First-principles data

Q: What does SevenNet-0 (machine-learned potential) give for ScMgPt2Al in I-4m2, tetragonal?
A: The volume is 18.6 A^3/atom.

Q: What does DFT-PBEsol give for ScFeO3 in Amm2 (remark: not the ground state)?
A: The net spin moment is 0.85 Bohr magnetons per atom.

Q: What does HSE06+D3(BJ) give for LaSc2F3At6 in Cm (on the lattice of LaY2F3At6)?
A: The computed energy gap is 2.41 eV.

Task: estimate the PET-MAD-S 1.6 (machine-learned potential) result for Rb2NaHgF6 in Fm-3m, cubic.
Answer: formation energy per atom -2.38 eV atom⁻¹

Q: What does DFT (r2SCAN) give for CaLaPdCu in F-43m?
A: The density ρ is 6.257 g/cm³, the mean nearest-neighbour distance is 3.110 Å, the a-axis length is 7.182 Å and the mean Cu-site bond distance (CN = 8) is 3.110 Å.

Q: What does rSCAN give for YTiPt in P4/nmm, tetragonal?
A: The volume is 21.5 A^3/atom.

Q: What does DFT (r2SCAN) give for In5GaAl2O12 in P1, triclinic?
A: The volume is 11.5 A^3/atom.

Q: What does DFT (LDA) give for CaYPt2 in P4/mmm, tetragonal (uniaxial [001] strain of +1.5%, laterally clamped) (remark: doubtful)?
A: The mean Fermi speed is 7.033 10⁵ m/s.

Task: estimate the HSE12s result for ZrNi2P2 in I4/mmm (+1% biaxial strain in the (100) plane).
Answer: computed energy gap 0.00 eV

Q: What does DFT (r2SCAN) give for Mg2CdZn2S5 in R3m, rhombohedral?
A: The electron effective mass is 0.22 m0.

Q: What does DFT (r2SCAN) give for CaCdAsH in P6_3mc, hexagonal (ε_[11-20] = +1.5%, uniaxial)?
A: The ε_s is 16.2.

Q: What does r2SCAN+SOC give for Ta2NbCN2 in Imm2, orthorhombic?
A: The formation energy per atom is -1.02 eV atom⁻¹.

Q: What does DFT-PBEsol give for Ta2CoAl3 in R-3m, rhombohedral (external pressure of 5 GPa)?
A: The DOS within ~0.2 eV of E_F is 0.765 states/eV per atom, the direction-averaged ω_p is 3.692 eV, the Drude plasma frequency for light polarized in the basal plane is 3.639 eV, the direction-averaged ρλ is 12.32 10⁻¹⁶ Ω m², the ρλ perpendicular to the c-axis is 12.99 10⁻¹⁶ Ω m² and the ρλ figure of merit for c-axis transport is 11.16 10⁻¹⁶ Ω m².

Q: What does hybrid DFT (HSE06) give for RbHSe in P-1, triclinic?
A: The computed energy gap is 3.64 eV.

Task: estimate the mBEEF result for Hf2InAl in I-4m2, tetragonal.
Answer: DOS within ~0.2 eV of E_F 0.386 states/eV per atom and mean Fermi speed 3.733 10⁵ m/s

Q: What does DFT-PBEsol give for K3RbGe2As4 in Cm, monoclinic?
A: The directional harmonic mean hole mass ⟨1/m_h*⟩⁻¹ is 0.909 m0, the Voigt–Reuss–Hill shear modulus is 9.38 GPa, the Young's modulus (Voigt–Reuss–Hill average) is 24.52 GPa, the max. Γ phonon freq. (computed cell) is 269.2 cm⁻¹, the formation energy referenced to the Ibam phases of Rb2GeAs2 and K2GeAs2 is 2.140 meV atom⁻¹ and the Hill-averaged Poisson ratio is 0.307.

Q: What does rev-vdW-DF2 give for ZrRuPtZn in Pmmm, orthorhombic?
A: The DOS within ~0.2 eV of E_F is 0.183 states/eV per atom and the mean Fermi speed is 5.566 10⁵ m/s.

Q: What does hybrid DFT (HSE06) give for CeZrPd2Sb2 in C2/m, monoclinic (ε_[11-20] = -1.5%, uniaxial)?
A: The computed energy gap is 0.00 eV.

Task: estimate the DFT (r2SCAN) result for NiIn2 in Fm-3m, cubic ((001) plane strained biaxially by +2%).
Answer: density ρ 7.972 g/cm³, mean nearest-neighbour distance 2.692 Å, shortest Ni nearest-neighbour distance 2.692 Å, longest Ni–neighbour distance in the first coordination sphere 2.692 Å and strain along the (001) plane normal -1.450 %

Task: estimate the r2SCAN+SOC result for Ti2W2CN in Imm2, orthorhombic.
Answer: formation energy per atom -0.59 eV atom⁻¹

Task: estimate the DFT-PBEsol result for In2Al2AsSb3 in Pmm2, orthorhombic.
Answer: lowest ω_opt(Γ) (< 0 if imaginary) 39.58 cm⁻¹

Task: estimate the DFT (r2SCAN) result for Mg2AgInSe4 in Cm, monoclinic (remark: doubtful).
Answer: directional harmonic mean hole mass ⟨1/m_h*⟩⁻¹ 0.731 m0

Task: estimate the DFT (LDA) result for Ta4Al3 in P6/mmm, hexagonal.
Answer: formation energy per atom -0.19 eV atom⁻¹

Q: What does PET-OMAD-S (machine-learned potential) give for Ca2Rh2Hg in Immm, orthorhombic?
A: The Voigt–Reuss–Hill shear modulus is 26.97 GPa, the Young's modulus (Voigt–Reuss–Hill average) is 72.69 GPa, the Hill-averaged Poisson ratio is 0.347, the longitudinal sound speed in the polycrystalline material is 3.873 km s⁻¹, the polycrystalline shear wave velocity is 1.873 km s⁻¹ and the elastic-constant Debye temperature T_D is 227.1 K.